Computed values

We ran transition-state theory on ωB97M-V//r2SCAN+rVV10 on the reaction SiHCl(g) + H* → SiH2Cl* (insertion in a surface bond) at a surface Si atom on H-covered Si(001)-2×1 (2.36 nm² cell) (remark: not checked against measurements) and found that its decadic logarithm of the rate per available site in 1/s, from the gas phase over the barrier, at 1 Torr and 400 °C is 4.1, its decadic logarithm of the rate per available site in 1/s, from the gas phase over the barrier, at 1 Torr and 600 °C is 3.6, its decadic logarithm of the rate per available site in 1/s, from the gas phase over the barrier, at 1 Torr and 800 °C is 3.4, its decadic logarithm of the rate per available site in 1/s, from the gas phase over the barrier, at 1 Torr and 1000 °C is 3.2, its log10 of the surface reaction rate constant in s⁻¹, starting from the adsorbed state, at 400 °C is 10.5 and its log10 of the surface reaction rate constant in s⁻¹, starting from the adsorbed state, at 600 °C is 11.0.
When the etch step (*O)3SiBr + H2O(g) → (*O)2SiBr(OH) + *OH (H2O breaking the Si-O back bond) on OH-terminated SiO₂(101) (α-cristobalite, single silanols, 4.9 OH nm⁻²) (simulation cell of 1.63 nm²) is calculated with transition-state theory on HSE06-D3(BJ)//r2SCAN+rVV10 (remark: r2SCAN+rVV10 missed its lab check on barriers; a lower path may exist), the log base 10 of the number of barrier crossings per second per open site from the gas at 25 °C and 1 Torr is -20.1, the log base 10 of the number of barrier crossings per second per open site from the gas at 250 °C and 1 Torr is -10.7, the log base 10 of the number of barrier crossings per second per open site from the gas at 600 °C and 1 Torr is -5.6, the log10 k (k in s⁻¹, reaction from the adsorbed state, 25 °C) is -19.0, the log10 k (k in s⁻¹, reaction from the adsorbed state, 250 °C) is -5.8 and the log10 k (k in s⁻¹, reaction from the adsorbed state, 600 °C) is 1.2.